First-principles data

When SrNiAuAg (R3m) is calculated with r²SCAN, the V/N is 22.6 Å^3/atom.